Simulation summary

r2SCAN+rVV10 predicts that a slab model of the orthorhombic Pca21 HfO₂ (111) surface (free-standing, 8 cation layers) (c-axis polarization, per 45 Å² cell: 1 extra OH⁻ on the positive side, 1 extra H⁺ on the negative side) (remark: not checked against measurements) has an interlayer spacing between cation layers 7 and 8 (numbered from the positively polarized surface) of 2.927 angstrom.